Calculated properties

* Ca2Au3InAl4 [No. 115]: r2SCAN+SOC electronic DOS in a window of about ±0.4 eV centered on the Fermi energy 0.395 states/eV per atom
* OsOF3 [No. 63], 2D slab, 2-layer: HSE06+D3(BJ) vacuum work function 8.32 eV
* Sc2GeSb2Te7 [P-3m1], Br substituting for Te (next to 3 Sc), 1 in 21: rVV10 substitution energy -0.64 eV
* CaLa3Se4 [No. 65], neutral Se monovacancy (next to 1 Ca and 5 La), 32 atoms per supercell, pure elements as reference: r2SCAN+D3(BJ)-ATM+SOC (remark: doubtful: it includes the strain energy of another functional's geometry) E_f 5.13 eV
* BaHOCl [No. 62]: HSE12 calculated smallest direct gap 7.108 eV
* Ga3Al3P4Sb2 [Cm], neutral Ga interstitial, 36-atom cell, from the pure elements: r2SCAN meta-GGA E_f 3.18 eV
* Ag4Cu [No. 123]: GGA-PBEsol cell volume per atom 15.6 Å3/atom
* Sr4Te3 [No. 12]: SOGGA11 calculated band gap 0.00 eV